Computed values

| Compound | Symmetry | Case | Theory | Remark | Result |
|---|---|---|---|---|---|
| SrPdIn | Pnma | Pt substituting for Pd, 1 in 8 | rev-vdW-DF2 | doubtful: it includes the strain energy of another functional's geometry | substitution energy -0.41 eV |
| germanium diselenide | No. 122 | Co replacing Ge, 1-in-10 replacement | PET-OMat-S (machine-learned potential) | - | substitution energy 1.47 eV |
| Cu₂Co₂TiSnSe₈ | No. 12 | - | PET-OMat-S (machine-learned potential) | - | volume 20.4 Å³/atom |
| TiCrMnAl | F-43m | (110) surface, 8.4 Å film | GGA-PBEsol | - | work function 4.46 eV |
| CaZnPtGe2 | I-4m2 | (100) surface, 4.2 Å film | r²SCAN | - | work function 3.66 eV |
| BaMnAs₂O₈ | No. 12 | - | PBEsol+U | not the ground state | largest spin moment on one atom 2.982 μB |
| intermetallic ZrIrAlGa | No. 36 | - | SevenNet-l3i5 (machine-learned potential) | - | formation energy -0.77 eV/atom |
| intermetallic Ba₂NiCu | No. 160 | (11-20) surface, 4.3 Å thin film | r²SCAN | - | mean distance to the nearest neighbour 2.618 Å; distance between the film's outermost nuclei 2.592 Å; shortest distance between two atoms 2.286 Å |
| scheelite SrWO4 | I41/a | - | evGW@r2SCAN | - | calculated band gap 7.62 eV |
| mercury zinc selenide (Hg₂Zn₅Se₇) | No. 44 | Sb replacing Hg, 1-in-4 replacement | HSE06 | - | substitution energy 2.25 eV |
| CuNi2AlTe4 | I-4 | - | GGA-PBEsol | - | formation energy -0.13 eV/atom |
| LaB₂C | No. 166 | Sc replacing La (3-fold site), 1-in-6 replacement | r²SCAN | - | substitution energy 0.21 eV |
| magnesium mercury sulfide (MgHgS₂) | No. 122 | neutral Mg vacancy defect, 40 atoms/cell | SOGGA | doubtful: the moment doesn't fit the electron count, so bands are partly filled on this k-mesh | net spin moment of the cell 1.244 μB; largest spin moment on one atom 0.107 μB |
| sodium radium iridium hydride (NaRaIrH₆) | No. 216 | - | r2SCAN+rVV10+SOC | doubtful | hole mass (harmonic mean over directions) 5.799 m_e |
| B2 cobalt aluminide | No. 221 | Pt replacing Co, 1-in-16 replacement | MS-PBEl | doubtful: it includes the strain energy of another functional's geometry | substitution energy -0.51 eV |
| barium palladium oxide (BaPdO₃) | No. 12 | (010) surface, 8.4 Å thin film | r2SCAN+D3(BJ) | - | ionization potential 5.16 eV |
| CuZnCr4S8 | I-4m2 | neutral Cr vacancy, 28-atom cell | r²SCAN | - | mean outward shift of the defect site's first shell of neighbours 0.087 Å; largest shift of a host atom 0.133 Å |
| Al₅P₄Sb | No. 8 | neutral P vacancy defect (site 3 of 4), 50 atoms/cell | HSE06 | doubtful: two programs disagree under PBEsol | net spin moment of the cell 1 μB |
| LaRhNiSnAs | No. 129 | (100) surface, 4.3 Å thin film | GGA-PBEsol | - | density of states within about 0.2 eV of the Fermi level 0.702 states/eV per atom |
| intermetallic Pd₄Au₅ | No. 71 | (001) surface, 11.9 Å thin film | r2SCAN+SOC | - | work function 5.13 eV |
| Ti2CrCo | P4/mmm | (110) surface, 8.4 Å film | r²SCAN | - | work function 4.25 eV |
| intermetallic Hf₆MnSn₂ | No. 189 | Ga replacing Sn, 1-in-6 replacement | r²SCAN | - | lattice constant a 7.948 Å; lattice constant c 3.366 Å; mean distance from the doped site to its 11 nearest neighbours 3.033 Å; change in volume per atom -1.144 % |
| mercury zinc oxide (HgZn₂O₃) | No. 43 | (010) surface, 15.3 Å thin film | r²SCAN | - | ionization potential 5.72 eV |
| intermetallic Ca₂AgGa₆Sn | No. 21 | Sr replacing Ca, 1-in-6 replacement | PET-OMat-S (machine-learned potential) | - | substitution energy -0.23 eV |
| Ge₄Se₇O | No. 1 | - | GGA-PBEsol | - | volume 25.6 Å³/atom |
| lanthanum palladium phosphide (LaPd₄P₂) | No. 136 | neutral P on the Pd site, vs. pure elements, 28 atoms/cell | HSE06 | doubtful: it includes the strain energy of another functional's geometry | formation energy 0.76 eV |
| chalcopyrite CuGaTe2 | I-42d | Sb substituting for Cu, 1 in 8 | MACE-MPA-0+D3(BJ) (machine-learned potential) | - | substitution energy 2.28 eV |
| Hf₃PdNiAuAl₃ | No. 143 | neutral Hf on the Al site, 27 atoms/cell | GGA-PBEsol | - | density of states within about 0.4 eV of the Fermi level 0.607 states/eV per atom |
| Zr₄Se₇S | No. 160 | - | mTASK | - | calculated band gap 0.94 eV |
| lanthanum palladium selenide (LaPd₄Se₂) | No. 136 | K replacing La, 1-in-4 replacement | r2SCAN+rVV10 | doubtful | substitution energy 2.74 eV |
| FeV2O4 | Fd-3m | Cd substituting for V, 1 in 8 | GGA-PBEsol | - | lattice constant a 8.360 Å; mean distance from the doped site to its 6 nearest neighbours 2.245 Å; change in volume per atom 2.484 % |
| ScGa2AlO6 | C2/c | (001) surface, 7.7 Å film | LDA | doubtful: it includes the strain energy of another functional's geometry | surface energy 1.66 J/m2 |